Crystal	Symmetry	Theory	Result
CaIr2SiGe	I4mm	HSE	C33 215.4 GPa; C44 76.63 GPa; VRH Poisson's ratio 0.237; speed of sound (longitudinal, polycrystalline) 5.106 km/s; S-wave velocity of the polycrystalline material 2.998 km/s; θD^el 383.5 K
SrZnCuGe2	I-4m2	GGA-PBEsol	C33 134.0 GPa; C44 47.63 GPa; ħω_p (directional average) 4.774 eV; Drude ħω_p (ab-plane component) 5.038 eV; c-axis unscreened plasma energy 4.196 eV; bulk resistivity × MFP, directional mean 18.40 10⁻¹⁶ Ω m²
SrSi2	P63mc	GGA-PBEsol	C33 105.6 GPa; C44 41.71 GPa; Drude ħω_p (ab-plane component) 2.419 eV; c-axis unscreened plasma energy 2.301 eV; bulk resistivity × MFP, directional mean 53.32 10⁻¹⁶ Ω m²; product of resistivity and electron mean free path in the ab plane 50.64 10⁻¹⁶ Ω m²
Ir2AuZn3	P4/mmm	GGA-PBEsol	C33 277.8 GPa; C44 93.86 GPa; ħω_p (directional average) 5.527 eV; Drude ħω_p (ab-plane component) 5.897 eV; c-axis unscreened plasma energy 4.698 eV; bulk resistivity × MFP, directional mean 13.28 10⁻¹⁶ Ω m²
Tl3CO3F	P63/m	GGA-PBEsol	C33 33.11 GPa; C44 1.52 GPa; VRH Poisson's ratio 0.373
ZrAu4Zn3	P4/mmm	GGA-PBEsol	C33 155.8 GPa; C44 50.69 GPa; VRH Poisson's ratio 0.412; speed of sound (longitudinal, polycrystalline) 3.590 km/s; S-wave velocity of the polycrystalline material 1.387 km/s; θD^el 184.1 K
BeCdSi2Bi4	I-4	GGA-PBEsol	C33 65.92 GPa; C44 28.21 GPa; VRH Poisson's ratio 0.299; speed of sound (longitudinal, polycrystalline) 3.252 km/s; S-wave velocity of the polycrystalline material 1.742 km/s; θD^el 186.8 K
RbMgAgTe2	I-4m2	GGA-PBEsol	C33 36.08 GPa; C44 8.02 GPa; VRH Poisson's ratio 0.299; speed of sound (longitudinal, polycrystalline) 2.724 km/s; S-wave velocity of the polycrystalline material 1.459 km/s; θD^el 154.8 K
TiMo2Ru3	P4/mmm	GGA-PBEsol	C33 386.7 GPa; C44 118.7 GPa; VRH Poisson's ratio 0.327; speed of sound (longitudinal, polycrystalline) 6.345 km/s; S-wave velocity of the polycrystalline material 3.220 km/s; θD^el 442.6 K
SrAu2AgZn2	P-3m1	GGA-PBEsol	C33 75.07 GPa; C44 26.75 GPa; ħω_p (directional average) 5.701 eV; Drude ħω_p (ab-plane component) 6.348 eV; c-axis unscreened plasma energy 4.113 eV; bulk resistivity × MFP, directional mean 13.48 10⁻¹⁶ Ω m²
Mg4LaSi3	P4/mmm	GGA-PBEsol	C33 112.8 GPa; C44 35.35 GPa; VRH Poisson's ratio 0.242; speed of sound (longitudinal, polycrystalline) 6.090 km/s; S-wave velocity of the polycrystalline material 3.551 km/s; θD^el 425.2 K
SrAuPtSi2	I-4m2	GGA-PBEsol	C33 177.0 GPa; C44 58.56 GPa; ħω_p (directional average) 5.329 eV; Drude ħω_p (ab-plane component) 5.273 eV; c-axis unscreened plasma energy 5.438 eV; bulk resistivity × MFP, directional mean 12.67 10⁻¹⁶ Ω m²